First-principles data

Calculations on the Ag-Al compound AgAl (space group R3̄m, no. 166) with r2SCAN yield a density of states within about 0.2 eV of the Fermi level of 0.261 states/eV per atom.
With PBE, we obtain for a (100)-oriented surface of lithium iron phosphide LiFeP (space group P4/nmm, no. 129) (5.5 Å film) (remark: doubtful) a density of states within about 0.2 eV of the Fermi level of 0.909 states/eV per atom.